Computed values

Task: estimate the DFT-r2SCAN result for the (20$\bar{2}$1) surface plane of D019 Mn$_{3}$Ge.
Answer: surface energy 1.3 J/m2

Q: What does DFT-r2SCAN give for the (210) surface plane of promethium yttrium silicide Pm$_{2}$YSi$_{2}$ (space group P4/mbm, No. 127)?
A: The surface energy is 1.3 J/m2.